Relaxed structures from a DFT study of interstitial Li at the Ga core of the Lomer edge dislocation in GaAs (F-43m)

They can include metastable forms and reference structures, such as a clean host or a free molecule. Learned potentials proposed many of the starting structures, and made any amorphous part.

The defect in the dipole's cell (As280Ga280Li, charge +2, net moment 0.3 μB), relaxed in r2SCAN:
561
Lattice="19.9079 -20.1493 -2.0116 19.9108 20.1493 1.9971 0 0 16.0337" pbc="T T T"
Ga 19.937 -18.003 -0.008
As 22.026 -16.558 -0.01
As 18.066 -16.507 -0.009
Ga 24.435 -12.281 -0.01
Ga 20.444 -12.248 -0.009
Ga 16.551 -12.138 -0.008
Ga 12.634 -11.974 -0.006
As 26.515 -10.885 -0.01
As 22.457 -10.811 -0.01
As 10.617 -10.669 -0.005
As 14.642 -10.674 -0.008
As 18.536 -10.75 -0.008
Ga 8.624 -6.678 -0.002
Ga 12.603 -6.678 -0.006
Ga 16.51 -6.564 -0.008
Ga 20.381 -6.478 -0.009
Ga 24.388 -6.47 -0.01
Ga 28.473 -6.378 -0.011
Ga 32.581 -6.379 -0.011
As 10.615 -5.37 -0.004
As 6.72 -5.226 -0.002
As 14.51 -5.226 -0.005
As 18.366 -5.037 -0.009
As 22.328 -5.027 -0.009
As 26.363 -4.974 -0.01
As 34.69 -4.975 -0.012
As 30.527 -4.854 -0.011
Ga 9.369 -1.269 -0.029
Ga 11.854 -1.27 -0.025
Ga 5.522 -0.833 -0.002
Ga 15.701 -0.831 -0.006
Ga 1.524 -0.746 -0.002
Ga 19.706 -0.745 -0.008
Ga 23.739 -0.699 -0.009
Ga 37.314 -0.698 -0.014
Ga 27.827 -0.619 -0.01
Ga 33.228 -0.619 -0.013
As 19.545 -19.402 1.997
Ga 18.291 -15.093 1.996
Ga 22.255 -15.139 1.997
As 20.327 -13.669 1.995
As 24.343 -13.732 1.996
As 16.477 -13.513 1.997
Ga 18.54 -9.359 1.996
Ga 22.463 -9.367 1.994
Ga 26.506 -9.394 1.994
Ga 10.616 -9.33 2
Ga 14.636 -9.331 1.997
As 8.605 -8.016 2.002
As 12.629 -8.016 1.998
As 16.585 -7.93 1.997
As 20.479 -7.899 1.996
As 24.47 -7.929 1.994
As 28.514 -7.876 1.994
Ga 10.611 -4.044 2
Ga 6.82 -3.87 2.003
Ga 14.405 -3.87 1.999
Ga 18.178 -3.631 1.996
Ga 22.144 -3.598 1.995
Ga 26.23 -3.52 1.994
Ga 34.824 -3.52 1.992
Ga 30.528 -3.361 1.993
As 8.784 -2.527 2
As 12.442 -2.529 2.003
As 5.102 -2.219 2.002
As 16.125 -2.217 1.999
As 20.06 -2.147 1.997
As 24.067 -2.116 1.996
As 36.984 -2.116 1.99
As 28.229 -2.021 1.994
As 32.825 -2.021 1.992
Li 10.598 0.319 2.006
Ga 8.061 1.93 2
Ga 13.157 1.93 2
Ga 4.019 2.094 2.002
Ga 17.208 2.093 1.999
Ga 21.204 2.145 1.997
Ga 25.137 2.207 1.996
Ga 35.918 2.209 1.989
Ga 28.796 2.686 1.993
Ga 32.26 2.686 1.992
As 10.616 3.104 2.001
As 6.186 3.5 2.001
As 15.042 3.494 2.002
As 19.114 3.588 2
As 23.077 3.64 1.998
As 26.774 3.938 1.994
As 34.281 3.939 1.991
As 30.527 4.284 1.993
Ga 8.603 7.721 2.001
Ga 12.631 7.72 2.001
Ga 16.706 7.866 2
Ga 20.698 7.899 1.999
Ga 24.593 8.01 1.996
Ga 28.51 8.175 1.994
As 10.617 9.242 2.001
As 14.628 9.263 2
As 18.685 9.334 2
As 22.607 9.397 1.998
As 26.503 9.475 1.996
Ga 24.631 13.584 1.997
Ga 16.757 13.679 1.999
Ga 20.761 13.67 1.998
As 18.815 15.121 1.998
As 22.775 15.109 1.996
Ga 19.944 -18.002 4.001
As 22.039 -16.563 3.999
As 18.07 -16.508 4
Ga 24.434 -12.28 4.001
Ga 20.444 -12.247 4
Ga 16.551 -12.138 4.001
Ga 12.634 -11.974 4.003
As 26.514 -10.885 3.998
As 22.456 -10.81 3.999
As 10.617 -10.669 4.005
As 14.642 -10.674 4.001
As 18.536 -10.75 4.001
Ga 8.624 -6.678 4.007
Ga 12.603 -6.678 4.002
Ga 16.51 -6.564 4.002
Ga 20.381 -6.478 4
Ga 24.388 -6.47 3.999
Ga 28.473 -6.378 3.998
Ga 32.581 -6.379 3.997
As 10.615 -5.37 4.006
As 6.72 -5.226 4.007
As 14.51 -5.226 4.003
As 18.367 -5.037 4.002
As 22.328 -5.027 4
As 26.363 -4.974 3.998
As 34.69 -4.975 3.996
As 30.527 -4.854 3.997
Ga 9.368 -1.271 4.03
Ga 11.855 -1.272 4.03
Ga 5.523 -0.833 4.007
Ga 15.7 -0.831 4.003
Ga 1.524 -0.746 4.008
Ga 19.706 -0.745 4.002
Ga 23.739 -0.699 4
Ga 37.314 -0.698 3.995
Ga 27.827 -0.619 3.999
Ga 33.228 -0.619 3.996
As 7.733 0.525 4.011
As 13.493 0.524 4.011
As 3.662 0.696 4.01
As 17.567 0.695 4.006
As 21.596 0.747 4.002
As 25.63 0.82 4.001
As 35.424 0.822 3.994
As 29.285 1.349 3.997
As 31.771 1.35 3.997
Ga 10.617 4.631 4.023
Ga 6.4 4.924 4.02
Ga 14.831 4.92 4.019
Ga 18.886 5.008 4.006
Ga 22.852 5.054 4.003
Ga 26.681 5.309 3.999
Ga 34.374 5.31 3.995
Ga 30.528 5.582 3.997
As 8.584 6.21 4.005
As 12.649 6.21 4.005
As 16.798 6.413 4.007
As 20.815 6.477 4.005
As 24.667 6.635 4.001
As 28.518 6.843 3.998
As 32.537 6.844 3.996
Ga 10.618 10.749 4.005
Ga 14.638 10.755 4.005
Ga 18.68 10.78 4.004
Ga 22.602 10.789 4.002
Ga 26.507 10.817 4.001
As 16.673 12.218 4.004
As 20.663 12.248 4.002
As 24.557 12.218 4.001
As 12.63 12.273 4.004
Ga 22.961 16.516 4.001
Ga 18.999 16.551 4.002
As 21.081 18.001 4.001
As 19.547 -19.401 6.005
Ga 18.292 -15.093 6.004
Ga 22.257 -15.139 6.004
As 20.329 -13.67 6.003
As 24.347 -13.737 6.002
As 16.478 -13.514 6.005
Ga 18.54 -9.358 6.005
Ga 22.463 -9.366 6.004
Ga 26.506 -9.394 6.002
Ga 10.616 -9.328 6.009
Ga 14.635 -9.33 6.005
As 8.605 -8.015 6.012
As 12.628 -8.015 6.008
As 16.585 -7.929 6.007
As 20.478 -7.898 6.005
As 24.47 -7.929 6.003
As 28.514 -7.875 6.002
Ga 10.611 -4.049 6.014
Ga 6.827 -3.862 6.006
Ga 14.397 -3.862 6.001
Ga 18.173 -3.627 6.006
Ga 22.143 -3.597 6.004
Ga 26.23 -3.52 6.003
Ga 34.824 -3.52 6.001
Ga 30.528 -3.361 6.002
As 8.793 -2.524 6.028
As 12.432 -2.524 6.031
As 5.106 -2.214 6.015
As 16.12 -2.212 6.011
As 20.058 -2.147 6.007
As 24.067 -2.116 6.004
As 36.985 -2.116 5.999
As 28.229 -2.021 6.003
As 32.825 -2.021 6
Ga 8.183 1.919 6.017
Ga 13.043 1.916 6.016
Ga 4.046 2.1 6.014
Ga 17.183 2.098 6.01
Ga 21.197 2.146 6.006
Ga 25.135 2.207 6.005
Ga 35.921 2.209 5.998
Ga 28.795 2.686 6.002
Ga 32.261 2.686 6.001
As 10.615 3.102 6.018
As 6.237 3.466 6.01
As 14.993 3.462 6.012
As 19.102 3.583 6.009
As 23.073 3.639 6.007
As 26.773 3.938 6.003
As 34.283 3.939 6
As 30.528 4.284 6.001
Ga 8.604 7.72 6.011
Ga 12.631 7.72 6.011
Ga 16.708 7.867 6.011
Ga 20.699 7.899 6.009
Ga 24.593 8.01 6.005
Ga 28.51 8.175 6.003
As 10.617 9.243 6.009
As 14.628 9.263 6.009
As 18.686 9.335 6.01
As 22.607 9.397 6.007
As 26.503 9.475 6.005
Ga 24.631 13.584 6.006
Ga 16.757 13.678 6.008
Ga 20.761 13.67 6.007
As 18.815 15.121 6.007
As 22.775 15.109 6.007
Ga 19.945 -18.002 8.009
As 22.04 -16.563 8.007
As 18.071 -16.508 8.008
Ga 24.436 -12.283 8.007
Ga 20.444 -12.247 8.008
Ga 16.551 -12.138 8.009
Ga 12.634 -11.973 8.011
As 26.514 -10.884 8.006
As 22.457 -10.812 8.007
As 10.617 -10.668 8.013
As 14.642 -10.674 8.01
As 18.536 -10.749 8.009
Ga 8.623 -6.674 8.016
Ga 12.604 -6.674 8.011
Ga 16.506 -6.559 8.009
Ga 20.379 -6.476 8.008
Ga 24.387 -6.469 8.007
Ga 28.473 -6.378 8.006
Ga 32.581 -6.379 8.006
As 10.615 -5.368 8.02
As 6.722 -5.218 8.014
As 14.508 -5.218 8.01
As 18.364 -5.035 8.01
As 22.327 -5.027 8.009
As 26.362 -4.974 8.007
As 34.69 -4.975 8.005
As 30.527 -4.854 8.006
Ga 9.395 -1.222 8.025
Ga 11.827 -1.224 8.026
Ga 5.539 -0.82 8.018
Ga 15.685 -0.82 8.013
Ga 1.529 -0.743 8.017
Ga 19.702 -0.742 8.01
Ga 23.737 -0.698 8.008
Ga 37.316 -0.697 8.003
Ga 27.826 -0.619 8.007
Ga 33.229 -0.618 8.004
As 7.739 0.531 8.014
As 13.488 0.529 8.016
As 3.667 0.697 8.016
As 17.562 0.695 8.013
As 21.594 0.747 8.01
As 25.629 0.82 8.009
As 35.425 0.822 8.002
As 29.285 1.349 8.006
As 31.771 1.35 8.005
Ga 10.616 4.641 8.02
Ga 6.404 4.913 8.015
Ga 14.828 4.911 8.015
Ga 18.883 5.008 8.013
Ga 22.851 5.054 8.011
Ga 26.681 5.309 8.007
Ga 34.375 5.31 8.004
Ga 30.528 5.582 8.005
As 8.582 6.213 8.014
As 12.651 6.212 8.014
As 16.793 6.408 8.013
As 20.814 6.476 8.013
As 24.666 6.634 8.009
As 28.518 6.843 8.007
As 32.537 6.843 8.004
Ga 10.618 10.748 8.014
Ga 14.638 10.755 8.013
Ga 18.681 10.78 8.014
Ga 22.603 10.789 8.011
Ga 26.507 10.818 8.009
As 16.673 12.218 8.012
As 20.664 12.248 8.012
As 24.558 12.219 8.011
As 12.63 12.273 8.013
Ga 22.965 16.52 8.011
Ga 19 16.552 8.011
As 21.083 18.001 8.01
As 19.547 -19.401 10.013
Ga 18.292 -15.093 10.012
Ga 22.257 -15.139 10.011
As 20.329 -13.67 10.011
As 24.347 -13.737 10.011
As 16.478 -13.513 10.014
Ga 18.538 -9.356 10.013
Ga 22.462 -9.366 10.01
Ga 26.506 -9.394 10.011
Ga 10.616 -9.326 10.017
Ga 14.636 -9.33 10.013
As 8.604 -8.014 10.019
As 12.63 -8.014 10.015
As 16.583 -7.926 10.014
As 20.478 -7.898 10.012
As 24.47 -7.929 10.011
As 28.514 -7.876 10.01
Ga 10.609 -4.027 10.017
Ga 6.833 -3.859 10.02
Ga 14.391 -3.859 10.015
Ga 18.17 -3.624 10.013
Ga 22.142 -3.596 10.012
Ga 26.229 -3.519 10.011
Ga 34.825 -3.52 10.009
Ga 30.528 -3.361 10.01
As 8.785 -2.512 10.017
As 12.44 -2.513 10.021
As 5.109 -2.213 10.019
As 16.118 -2.211 10.016
As 20.057 -2.146 10.014
As 24.066 -2.115 10.012
As 36.985 -2.115 10.007
As 28.228 -2.021 10.011
As 32.825 -2.021 10.009
Ga 8.18 1.917 10.018
Ga 13.045 1.916 10.018
Ga 4.048 2.101 10.02
Ga 17.181 2.099 10.016
Ga 21.196 2.146 10.014
Ga 25.134 2.207 10.013
Ga 35.921 2.209 10.006
Ga 28.795 2.686 10.01
Ga 32.261 2.686 10.009
As 10.615 3.106 10.018
As 6.237 3.468 10.017
As 14.993 3.464 10.019
As 19.101 3.583 10.017
As 23.073 3.639 10.015
As 26.772 3.937 10.011
As 34.283 3.939 10.008
As 30.528 4.284 10.01
Ga 8.602 7.722 10.018
Ga 12.632 7.721 10.018
Ga 16.706 7.863 10.017
Ga 20.698 7.899 10.017
Ga 24.592 8.01 10.013
Ga 28.51 8.175 10.011
As 10.617 9.243 10.018
As 14.629 9.263 10.017
As 18.685 9.333 10.017
As 22.607 9.397 10.015
As 26.503 9.475 10.013
Ga 24.635 13.589 10.013
Ga 16.758 13.679 10.016
Ga 20.763 13.672 10.016
As 18.816 15.122 10.015
As 22.777 15.111 10.015
Ga 19.944 -18.002 12.016
As 22.039 -16.563 12.015
As 18.07 -16.508 12.016
Ga 24.434 -12.28 12.012
Ga 20.443 -12.247 12.015
Ga 16.55 -12.138 12.017
Ga 12.634 -11.973 12.019
As 26.514 -10.885 12.015
As 22.456 -10.81 12.014
As 10.617 -10.668 12.02
As 14.642 -10.673 12.018
As 18.535 -10.749 12.016
Ga 8.623 -6.674 12.023
Ga 12.604 -6.674 12.018
Ga 16.506 -6.559 12.019
Ga 20.38 -6.476 12.016
Ga 24.387 -6.469 12.015
Ga 28.473 -6.378 12.014
Ga 32.581 -6.378 12.014
As 10.616 -5.368 12.016
As 6.722 -5.218 12.025
As 14.507 -5.217 12.022
As 18.365 -5.036 12.017
As 22.327 -5.027 12.016
As 26.362 -4.974 12.015
As 34.69 -4.975 12.013
As 30.527 -4.854 12.014
Ga 9.395 -1.222 12.011
Ga 11.827 -1.224 12.013
Ga 5.539 -0.82 12.021
Ga 15.685 -0.819 12.017
Ga 1.529 -0.742 12.024
Ga 19.702 -0.742 12.018
Ga 23.737 -0.698 12.017
Ga 37.316 -0.697 12.011
Ga 27.826 -0.619 12.015
Ga 33.229 -0.618 12.013
As 7.738 0.531 12.021
As 13.489 0.529 12.022
As 3.667 0.697 12.023
As 17.562 0.695 12.02
As 21.594 0.747 12.018
As 25.629 0.82 12.017
As 35.425 0.822 12.01
As 29.285 1.349 12.014
As 31.771 1.35 12.013
Ga 10.616 4.641 12.016
Ga 6.404 4.913 12.02
Ga 14.828 4.911 12.021
Ga 18.883 5.007 12.02
Ga 22.851 5.054 12.019
Ga 26.681 5.309 12.016
Ga 34.375 5.31 12.012
Ga 30.528 5.582 12.014
As 8.582 6.213 12.021
As 12.651 6.212 12.021
As 16.794 6.408 12.022
As 20.814 6.476 12.021
As 24.666 6.634 12.018
As 28.518 6.842 12.015
As 32.537 6.843 12.012
Ga 10.618 10.749 12.021
Ga 14.638 10.755 12.021
Ga 18.681 10.781 12.02
Ga 22.605 10.792 12.019
Ga 26.507 10.819 12.017
As 16.674 12.218 12.021
As 20.664 12.249 12.019
As 24.56 12.222 12.018
As 12.63 12.273 12.021
Ga 22.968 16.524 12.018
Ga 19.002 16.553 12.019
As 21.084 18.002 12.017
As 19.545 -19.402 14.021
Ga 18.291 -15.093 14.02
Ga 22.255 -15.139 14.017
As 20.327 -13.668 14.019
As 24.343 -13.732 14.017
As 16.477 -13.513 14.022
Ga 18.539 -9.358 14.021
Ga 22.463 -9.367 14.019
Ga 26.506 -9.394 14.019
Ga 10.616 -9.328 14.024
Ga 14.635 -9.33 14.021
As 8.605 -8.015 14.026
As 12.628 -8.014 14.022
As 16.585 -7.929 14.021
As 20.479 -7.898 14.02
As 24.47 -7.929 14.019
As 28.514 -7.876 14.019
Ga 10.61 -4.048 14.021
Ga 6.827 -3.861 14.034
Ga 14.396 -3.861 14.029
Ga 18.173 -3.628 14.021
Ga 22.143 -3.597 14.02
Ga 26.23 -3.52 14.019
Ga 34.825 -3.52 14.017
Ga 30.528 -3.361 14.018
As 8.793 -2.523 14.006
As 12.431 -2.523 14.01
As 5.106 -2.214 14.024
As 16.121 -2.212 14.021
As 20.058 -2.147 14.021
As 24.067 -2.116 14.021
As 36.985 -2.116 14.015
As 28.229 -2.021 14.019
As 32.825 -2.021 14.017
Ga 8.182 1.919 14.019
Ga 13.044 1.917 14.019
Ga 4.046 2.1 14.025
Ga 17.183 2.098 14.022
Ga 21.197 2.146 14.022
Ga 25.135 2.207 14.021
Ga 35.921 2.209 14.014
Ga 28.795 2.686 14.018
Ga 32.261 2.686 14.018
As 10.615 3.102 14.018
As 6.237 3.466 14.024
As 14.993 3.462 14.026
As 19.102 3.583 14.025
As 23.073 3.639 14.023
As 26.773 3.937 14.02
As 34.283 3.939 14.016
As 30.528 4.284 14.018
Ga 8.603 7.72 14.024
Ga 12.631 7.72 14.024
Ga 16.708 7.867 14.023
Ga 20.699 7.9 14.023
Ga 24.593 8.01 14.022
Ga 28.511 8.175 14.019
As 10.617 9.242 14.026
As 14.628 9.263 14.026
As 18.686 9.335 14.024
As 22.608 9.398 14.022
As 26.503 9.475 14.021
Ga 24.635 13.589 14.023
Ga 16.758 13.679 14.025
Ga 20.763 13.671 14.023
As 18.816 15.122 14.023
As 22.777 15.111 14.021
As 7.732 0.525 16.024
As 13.494 0.524 16.026
As 3.662 0.696 16.029
As 17.567 0.695 16.026
As 21.596 0.747 16.026
As 25.63 0.82 16.026
As 35.424 0.822 16.019
As 29.285 1.349 16.023
As 31.771 1.35 16.022
Ga 10.617 4.632 16.012
Ga 6.4 4.924 16.015
Ga 14.831 4.92 16.017
Ga 18.886 5.008 16.027
Ga 22.852 5.054 16.027
Ga 26.681 5.309 16.024
Ga 34.374 5.311 16.02
Ga 30.528 5.582 16.022
As 8.585 6.211 16.031
As 12.649 6.21 16.031
As 16.798 6.413 16.028
As 20.815 6.477 16.028
As 24.667 6.635 16.026
As 28.518 6.843 16.023
As 32.537 6.844 16.02
Ga 10.618 10.749 16.03
Ga 14.638 10.755 16.029
Ga 18.681 10.78 16.029
Ga 22.603 10.789 16.027
Ga 26.507 10.818 16.025
As 16.673 12.218 16.029
As 20.664 12.248 16.027
As 24.558 12.219 16.025
As 12.63 12.273 16.03
Ga 22.965 16.52 16.026
Ga 19.001 16.552 16.027
As 21.083 18.001 16.024
